Simulation summary

AuNa2AsS4 [Pmn21], on the lattice of AgNa2AsS4 by PBEsol → calculated lowest direct bandgap 0.827 eV